InGaZnO₄ (indium gallium zinc oxide) in P2/m, No. 10, Ga_Zn-Oᵢ complex, Ga and Zn ordered in rows, charge 0, spin 1/2, about C1 symmetry, nucleus: In with 6 O at 2.15 to 2.23 Å, 3.49 Å from the atom with the most spin / r²SCAN on HSE06 geometries (remark: this charge is never the stable one; the isotropic part lacks core polarization) / A_iso(¹¹⁵In): 2.59 MHz / ¹¹⁵In dipolar hyperfine coupling T (A∥ = A_iso + 2T): 0.35 MHz
bixbyite In2O3 in Ia-3, vacancy of O, charge +1, spin 1/2, about C1 symmetry, nucleus: In with 5 O at 2.08 to 2.19 Å, with the most spin / hybrid DFT (HSE06) (remark: probably depends on the cell's size; the isotropic part lacks core polarization) / A_iso(¹¹⁵In): 823 MHz / ¹¹⁵In dipolar hyperfine coupling T (A∥ = A_iso + 2T): 17.2 MHz